- PbO, sheet, +1% uniaxial strain along a shortest lattice vector: GGA-PBEsol transverse strain in the plane -0.863 %